* Al(CH2CHCH2)Cl2 adsorbed on Al/Co-terminated CoAl(110): rev-vdW-DF2 (remark: some starts fell apart, so it may be short-lived) smallest bond length between Al of the adsorbate and Co of the surface 2.34 Å, shortest Al-Al bond length at the adsorbate/surface interface 2.81 Å, smallest bond length between C of the adsorbate and Co of the surface 2.06 Å, longest C-C bond length in the adsorbate 1.48 Å, Al–C bond length in the adsorbate 2.49 Å, maximum Al-Cl bond length within the adsorbate 2.19 Å